DFT results

bilayer of ZrSSe (S-Zr-Se from the bottom) on ZrSSe (Se-Zr-S from the bottom) with its upper layer shifted 1/6 of the cell's long diagonal from AcB BcA stacking, sites lettered from the bottom, anions in capitals, AcB CaB is at 1/3 by r2SCAN+rVV10 (remark: not checked against measurements) -> energy relative to AcB CaB stacking 38.08 meV per unit cell, perpendicular distance between facing atomic planes of neighbouring layers 3.342 Å, Δφ (electrostatic potential in vacuum, above minus below) -4.3 mV